Computed values

Formula & Case & Method & Remark & Initial-state C 1s binding-energy shift caused by the defect (one atom 3.2 Å from the defect's centre, the lower in value of 2 sorts there) [eV] & Initial-state C 1s binding-energy shift caused by the defect (one atom 3.2 Å from the defect's centre, the higher in value of 2 sorts there) [eV] & Initial-state Si 2p binding-energy shift caused by the defect (one atom 3.6 Å from the defect's centre) [eV] \\
\hline
4H-SiC slab with SiO₂-covered polar surfaces & C vacancy (charge +2; 3.8 Å into the 4H-SiC from the interface at the Si face (0001) of 4H-SiC; nearest its centre are Si at 2.0 Å, Si at 2.0 Å and Si at 2.0 Å) in a stack & PBEsol on HSE06 geometries & atoms' shifts narrowly missed their lab check; one small model of the interface & 0.97 & 1.04 & 0.75 \\